Simulation summary

HSE06 hybrid DFT gives the Hf8Si (100) surface [I4/mmm] (18.6 Å slab) a computed band gap of 0.00 eV. HSE06 hybrid DFT predicts that Ca2Pd2TeSeO12 [C2] has a computed band gap of 3.55 eV. DFT-LDA gives the Zr4TiIn3 (100) surface [I4/mmm] (6.5 Å slab) a computed band gap of 0.00 eV. HSE06 hybrid DFT predicts that CaBiO3 [P21/c] has a computed band gap of 1.75 eV. r2SCAN+D3(BJ)-ATM predicts that the NbPdSi (010) surface [Pnma] (7.5 Å slab) has a computed band gap of 0.00 eV. r2SCAN+D3(BJ) gives a 2D form of WMoS3Se [Pmc2_1] (2L) a computed band gap of 1.18 eV. DFT (PBEsol) predicts that MoNbSe4 [Pmma] has a computed band gap of 0.00 eV. DFT-LDA gives the γ-MnO2 (001) surface [C2/m] (19.6 Å slab) (remark: not the ground state; doubtful: the gap is so narrow that the bands may be crossed or inverted) a computed band gap of 0.06 eV. Experimentally, bulk MnO2 (β) has a band gap of 0.26 eV (thermal gap from intrinsic conduction, intrinsic conductivity vs temperature). r2SCAN meta-GGA predicts that CdSbP [C2] has a computed band gap of 0.56 eV. HSE06 hybrid DFT gives the Ti2TaNbC4 (110) surface [P4mm] (11.0 Å slab) a computed band gap of 0.00 eV. r2SCAN+rVV10 gives the half-Heusler NbCoGe (110) surface (18.0 Å slab) (remark: doubtful: the gap is so narrow that the bands may be crossed or inverted) a computed band gap of 0.14 eV. DFT (PBEsol) predicts that BaMgSeSO8 [R3] has a computed band gap of 4.04 eV. HSE06 hybrid DFT gives Bi3SbTe2 [C2/c] a computed band gap of 0.00 eV. HSE06 hybrid DFT predicts that AgHg2GaSeS3 [Cm] has a computed band gap of 1.05 eV. HSEsol predicts that the (110) surface of BaScAuTe3 [P21/m] (11.5 Å film) has a computed band gap of 1.59 eV. GW (G0W0@HSE06) gives SrSiVBiO8 [P3] a computed band gap of 3.72 eV.